First-principles data

otherwise clean Si(001)-(2×1) surface, reaction C(CH3)3* → H* + CH2C(CH3)2(g) (β-hydride elimination; the group's β H atom goes to a surface Si atom that is two bonds from its site) at the two atoms of one dimer (Si-C(CH3)3 and Si-H), 2.36 nm² surface cell / RPBE//r2SCAN+rVV10 (remark: not checked against measurements; a state with two lone dangling bonds may have a lower, spin-polarized form) / activation energy 1.89 eV / activation energy of the reverse reaction starting from the adsorbed products 1.11 eV / ΔE‡_overall, largest rise from any state to a subsequent one, desorption step included 1.89 eV